First-principles data

Calculations on F grain-boundary diffusion in fcc Rh along the Σ5 (210)[001] symmetric tilt boundary with RPBE (remark: the same calculation in r2SCAN missed its lab check) yield an activation energy including any defect formation (along [001]) of 0.64 eV, an activation energy including any defect formation (along [1-20]) of 1.09 eV, an activation energy in the easiest direction minus the bulk's of -1.68 eV and an activation energy in the easiest direction minus the bulk's, plus the segregation energy of -2.91 eV.
With RPBE, we obtain for Sn diffusion in bulk hcp Ru (remark: the same calculation in r2SCAN missed its lab check) an activation energy including any defect formation of 4.44 eV.
With PBEsol, we obtain for C diffusion along the Σ9 (111)/(-1-15)[1-10] asymmetric tilt grain boundary in fcc Cu (remark: the same calculation in r2SCAN missed its lab check; metastable, as the host can rebuild around the defect) an activation energy including any defect formation (along [1-10]) of 0.44 eV, an activation energy including any defect formation (along [11-2]) of 1.77 eV, an activation energy in the easiest direction minus the bulk's of -0.76 eV and an activation energy in the easiest direction minus the bulk's, plus the segregation energy of -1.46 eV.
With RPBE, we obtain for intergranular diffusion of ruthenium along the Σ3(112)[1-10] symmetrical tilt boundary of bcc molybdenum (remark: the same calculation in r2SCAN missed its lab check) an activation energy including any defect formation (along [1-10]) of 3.53 eV, an activation energy including any defect formation (along [11-1]) of 3.56 eV, an activation energy in the easiest direction minus the bulk's of 0.04 eV and an activation energy in the easiest direction minus the bulk's, plus the segregation energy of -0.37 eV.
With r²SCAN, we obtain for boundary diffusion of Ga in fcc Ir along the Σ11 (113)[1-10] symmetric tilt boundary (remark: this method missed its lab check) an activation energy including any defect formation (along [1-10]) of 2.65 eV, an activation energy including any defect formation (along [33-2]) of 3.72 eV, an activation energy in the easiest direction minus the bulk's of -1.30 eV and an activation energy in the easiest direction minus the bulk's, plus the segregation energy of -1.65 eV.
With r²SCAN, we obtain for Zn interface diffusion at the Ru(0001) ∥ TiN(111) CSL interface (Ti termination) (16:13 heterointerface supercell, azimuthal angle 13.9°, misfit strain of 0.3% and 0.3% accommodated in TiN) (remark: this method missed its lab check; an idealized interface) an activation energy including any defect formation (along [2-1-10]) of 3.61 eV, an activation energy including any defect formation (along [01-10]) of 3.61 eV, an activation energy in the easiest direction minus the bulk's of -1.11 eV and an activation energy in the easiest direction minus the bulk's, plus the segregation energy of -1.63 eV.
Calculations on H diffusion along the coincidence interface of Ir(111) with TiN(001) (16:11 heterointerface supercell, azimuthal angle 4.3°, misfit strain of 3.6% and 0.3% accommodated in TiN) with RPBE (remark: the same calculation in r2SCAN missed its lab check; an idealized interface) yield an activation energy including any defect formation (along [-101]) of 0.27 eV, an activation energy including any defect formation (along [1-21]) of 0.27 eV, an activation energy in the easiest direction minus the bulk's of -0.04 eV and an activation energy in the easiest direction minus the bulk's, plus the segregation energy of -0.80 eV.
With RPBE, we obtain for lateral Ge diffusion within the coincidence-lattice interface of Rh(111) on Ti-terminated TiN(111) (16:13 heterointerface supercell, azimuthal angle 13.9°, misfit strain of -0.4% and -0.4% accommodated in TiN) (remark: the same calculation in r2SCAN missed its lab check; an idealized interface; metastable, as the host can rebuild around the defect) an activation energy including any defect formation (along [-101]) of 2.61 eV, an activation energy including any defect formation (along [1-21]) of 2.61 eV, an activation energy in the easiest direction minus the bulk's of -0.25 eV and an activation energy in the easiest direction minus the bulk's, plus the segregation energy of -0.35 eV.